Simulation summary

[rev-vdW-DF2] the reaction IrCp(CO)2* → Ir(CO)2* + (Cp)* on Ir(111) (remark: this method missed its lab check; an adsorbate's ring lies on the surface, and has nearly left its metal): activation barrier from the adsorbed reactant = 0.41 eV
[r2SCAN+rVV10] polar orthorhombic HfO₂ (space group Pca2_1) with 3.12% of the cations replaced by Ca and 6.25% by Nb, zero external stress, single Hf₂₉Nb₂CaO₆₄ SQS cell, concerted ferroelectric switching by O migration across the cation layers via Pbcm (remark: this method missed its lab check; real films switch at far lower fields): intrinsic coercive field from the path's steepest slope (forward) = 17.6 MV/cm, intrinsic coercive field from the path's steepest slope (backward) = 18.0 MV/cm
[HSE06] stibnite antimony sulfide (space group No. 62), As replacing S, Wyckoff position 4c, coordinated by 3 Sb at an average distance of 2.72 Å (remark: an unsure finite-size correction; not checked against measurements): transition level above valence band (+5/-1) = 0.67 eV, transition level below conduction band (+5/-1) = 1.16 eV
[ωB97M-V/C-PCM//B3LYP-D4] aqueous H₂O₂ + F⁻ oxidation of the Si–C bond of Si(OH)F₂–CH₃, a cluster model of low-κ OSG, +3 explicit H2O, [preassociated etchant] = 1 M, stepwise oxidation (remark: this method missed its lab check; probably too high, as this functional overestimates saddles with a long O-O bond): Gibbs energy of the second transition state relative to the separated reactants (C-O forms, Si-C breaks, O-O breaks and H transfer, 25 °C) = 128.5 kJ/mol
[HSE06 ΔSCF on r2SCAN geometries] amorphous In-Ga-O with In:Ga = 1:5, Ga atom (neighbours O at 1.78, 1.82, 1.89 and 1.94 Å; nearest metal Ga at 2.66 Å; 3.71 Å from the defect) at an O vacancy (charge +2; the missing O was bonded to 2 In and 2 Ga; nearest metals Ga at 1.7 Å, Ga at 2.2 Å, In at 2.5 Å, In at 2.9 Å and Ga at 3.1 Å) (remark: not checked against measurements; a learned potential made the glass; includes a lasting rearrangement of the glass; without the cell's charged background, about 0.2 eV higher per unit of positive charge): core-level Ga 2p binding-energy shift (relative to its element's mean in the defect-free film) = 0.64 eV
[rev-vdW-DF2 with HSE06 band edges] cubic zinc sulphide, P interstitial, chemical potentials referenced to the elemental phases (remark: a lower state may be missing; not checked against measurements): formation energy with Fermi level in mid gap = 3.73 eV, most stable charge with Fermi level in mid gap = 0.00 e
[HSE06] freestanding monolayer 2H-WTe₂ with OH at the Te site (remark: the same atoms are lower as another defect; not checked against measurements): formation energy when neutral (from O2 gas, H2 gas and solid Te) = -0.97 eV
[optB88-vdW//rev-vdW-DF2] adsorbed MoOCl₄ reacting with adsorbed Si to give adsorbed MoOCl₃ plus adsorbed SiCl on the Si-terminated (110) surface of Mo₃Si precovered with 8.9 Si per nm², in-plane cell area 1.35 nm² (remark: the same calculation in rev-vdW-DF2 missed its lab check on clean surfaces' barriers; an adsorbed state may be short-lived; it may split as it lands; only an estimate, as no saddle converged): activation barrier from the separately adsorbed reactants = 0.12 eV
[LAK on r2SCAN geometries] amorphous In-Zn oxide (In:Zn = 2:1), O atom (bonded to 3 In and 1 Zn; 3.70 Å from the defect) at interstitial H (charge +1; as a hydroxyl; nearest metals Zn at 2.4 Å, In at 2.5 Å, In at 2.6 Å, In at 2.7 Å and Zn at 2.8 Å) (remark: such values missed their lab check; a learned potential made the glass): quadrupole coupling C_Q of ¹⁷O = -1.99 MHz
[HSE06 ΔSCF on r2SCAN+rVV10 geometries] bare a-HfO₂, surface Hf atom (bonded to 5 O, and to Cl of the adsorbate; 1.7 Å below the adsorbate-free surface's top heavy atom) beside reacted HCl (split into Cl (on Hf) and H (on O)), at a coverage of 0.84/nm² (remark: its lab check passed, but had no case like this; one small patch, and a learned potential made the glass; its calibration, in a metal, may not carry over; other products may be lower; less sure for a transition metal in a compound): core-level Hf 4f7/2 binding energy (from the vacuum level of the adsorbate-free surface, calibrated to one measured line) = 22.09 eV
[r2SCAN+rVV10] a shorted capacitor of tetragonal (P4mm) KNbO3 (001) between Ni-ended NiAl(001) electrodes, 16 cation planes thick, ending in NbO2 below and KO above, CsCl-type NiAl strained to fit the film, abrupt single-domain model, polarized toward the top interface, planes counted from the interface that the polarization points away from (remark: not checked against measurements): density of states at the Fermi level in cation plane 1 = 0.23 per eV per cation, density of states at the Fermi level in cation plane 2 = 0.0031 per eV per cation, density of states at the Fermi level in cation plane 3 = 0.017 per eV per cation, density of states at the Fermi level in cation plane 4 = 0.00023 per eV per cation, density of states at the Fermi level in cation plane 5 = 0.0062 per eV per cation, density of states at the Fermi level in cation plane 6 = 0.00013 per eV per cation
[r²SCAN] Ru₂Al₃ (space group No. 139), free-standing (110) slab, 0.87 nm thick,, 4-layer slab (remark: this method missed its lab check on elements' work functions): work function = 4.61 eV
[r²SCAN] AlN(0001) fully capped at the top Al atoms by NH₂ (three in four) and NH₃ (one in four), recoil ejection of NH3 from the surface, 1.00 nm² cell, 0 K, initial velocity along the outward normal given to the whole NH₃ unit, which is anchored by 1 N-Al bond and whose N sits 0.61 Å below the top atom (remark: not checked against measurements): frozen-atom removal energy (to take neutral NH3 far away with every atom frozen) = 2.46 eV
[r2SCAN+rVV10] amorphous SiOCN with 11% H (modelled as Si40O40N18C10H14), reaction Si-N + HBr → Si-Br + H-N of one molecule with one Si-N bond, at one 1.69 Å bond picked for a low transition state, with the attacked Si bonded to 2 O and 2 N, and the leaving N to 1 H and 2 Si at angles of 117° and 135° to the bond, before the molecule comes (remark: the glass is a bond-switching model): Bader charge of the attacked Si = 3.18 e, Bader charge of the leaving N = -1.97 e
[RPBE//rev-vdW-DF2] CH₂CH* → CH₂C* + H* on η2-CuAl(001) (Al/Cu-terminated, axis convention b < c < a): activation barrier from the adsorbed reactant = 1.59 eV
[rev-vdW-DF2] the reaction Ti(N(CH3)2)3(Cp)* → Ti(cyclo[CCHCHCHCH])(N(CH3)2)3* + H* on Si-terminated C54-TiSi2(111) precovered with 3.3 N(CH3)2 per nm², 1.82 nm² cell (remark: this method missed its lab check on clean surfaces' barriers; the barrier may be far too high, as the top wasn't joined to the reactant; no saddle, as the path falls straight to the products): energy of the proposed path's top above the adsorbed reactant = 1.92 eV, energy of the proposed path's top relative to the gas-phase reactant = 1.23 eV
[PBEsol ΔSCF on r2SCAN+rVV10 geometries] bare β-Si3N4(0001), N atom (bonded to 2 C and Hf, and to Si of the surface; one of 2 alike) of intact adsorbed HfCp(NMe2)3, coverage 0.67 per nm² (remark: its lab check passed, but had no case like this; the surface is metastable, as it has a lower form; partly dissociated, with a bond stretched by over 18%; at best metastable, as a reacted form is lower): core-level N 1s binding energy (from the vacuum level of the adsorbate-free surface, calibrated to one measured line) = 404.91 eV, core-level N 1s binding-energy shift (relative to the substrate's own line) = 2.10 eV
[r2SCAN+rVV10] Ge(100)-(2×1), with one F on each dimer atom, etch step (*Ge)GeF3 + Br(g) → *Ge• + GeBrF3(g) (Br• breaking the last Ge-Ge back bond; once the site has reacted with 2 F2), 1.28 nm² cell (remark: its electronic state is in doubt; the saddle covers only a later part of the step): zero-point correction to the activation barrier (from the start of the path) = 0.00 eV
[LDA] rutile-type TiO₂ with 2 substitutional Al on the Ti sublattice and 1 vacancy on the O sublattice per 8-formula-unit cell, (110) film commensurately strained to a IrO₂ substrate, minimum-energy configuration among those examined, Cm symmetry (remark: not checked against measurements; the film keeps a shear from its dopants' order): strain imposed on the film's plane through the basal lattice constant (positive if tensile) = -1.42 %, strain imposed on the film's plane through lattice constant c (positive if tensile) = 7.26 %
[r2SCAN + T-matrix] tetragonal germania, Sb replacing Ge, net charge +1 e (remark: not checked against measurements; the defect's scattering is probably a little low; a charged defect's resonance can depend on the cell's size): lowest resonant phonon-scattering frequency (sharp or broad, from the scattering phase shifts) = 4.9 THz
[r2SCAN+rVV10] freestanding ZrO₂ membrane with (011) faces and 8 cation layers, derived from the polar oIII polymorph (Pca2_1), top and bottom surfaces each with 3 adsorbed HCl per 38 Å² cell, polar direction c (remark: not checked against measurements; includes the effect of the field from its faces' net charge; it may have no barrier to the lower form; only metastable): excess stress per face along the cell's 5.27 Å edge (positive if tensile) = -1.20 N/m, excess stress per face perpendicular to the cell's 5.27 Å edge (positive if tensile) = -2.45 N/m, magnitude of the shear excess stress per face along the cell's 5.27 Å edge = 0.44 N/m
[LAK ΔSCF on r2SCAN geometries] sandwich of non-crystalline Al₂O₃ between molybdenum (110) slabs enriched in oxygen by 6.2 atoms per nm², Al atom (bonded to 4 O at 1.78 to 1.90 Å and 1 Mo at 3.14 Å; 2.2 Å from the defect's centre; 2.4 Å into the amorphous Al2O3 from the electrode's outer plane) at an O vacancy (1.2 Å outside the electrode's outer plane) in a stack (remark: atoms' shifts narrowly missed their lab check; one small model of the interface; the stack has a lower, rebuilt form; the oxide's binding energies are probably too high): core-level Al 2p binding energy (from the Fermi level, calibrated to one measured line) = 74.26 eV
[ωB97M-V/C-PCM//B3LYP-D4] Ta–O bond cleavage in TaO(OH)₂-OTaO(OH)₂ (a cluster model of Ta₂O₅) by HF₂⁻ in aqueous solution, 4 additional explicit H₂O, etchant at 1 mol L⁻¹, path starting with binding of the new group at the metal center (remark: this method missed its lab check; includes the metal's uptake of water; the metal may hold too few waters; forms with a further bridge, which can be much lower, were left out): Gibbs energy of the fourth transition state relative to the separated reactants (Ta-O breaks, 25 °C) = -148.2 kJ/mol, Gibbs energy of the product complex relative to the separated reactants (25 °C) = -197.8 kJ/mol
[LDA on rescaled PBEsol geometries] rhodium metal (Rh) (space group No. 225), (11 9 1̄) face, unreconstructed (110) vicinal (remark: not checked against measurements): work function = 4.97 eV